DFT results

| crystal | space group | method | energy offset between the first and second valence bands [eV] |
|---|---|---|---|
| orthorhombic NaSn2Cl5 | Pnnm | r²SCAN+rVV10 | 0.10 |
| SrPa2S6 | P-31m | r²SCAN+rVV10 | 0.00 |
| monoclinic CsAgLaCl5 | C2/c | r²SCAN+rVV10 | 0.04 |
| orthorhombic BiCdInS4 | Imma | r²SCAN+rVV10 | 0.00 |
| double perovskite Ba2ScNbO6 | Fm-3m | r2SCAN | 0.00 |
| tetragonal LiTb2CuO2Se2 | P-4m2 | r2SCAN | 0.00 |
| C19H18N2 | P-1 | r²SCAN+rVV10 | 0.03 |
| orthorhombic C10H14N4O4S | Fdd2 | r²SCAN+rVV10 | 0.00 |
| Sr2ScInS5 | Cmc21 | r2SCAN | 0.04 |
| LaCu2AlS4 | I222 | r2SCAN | 1.95 |
| orthorhombic Rb2Au2TeSe | Amm2 | r²SCAN+rVV10 | 1.20 |
| LiTbO2 | Pnma | r2SCAN | 0.00 |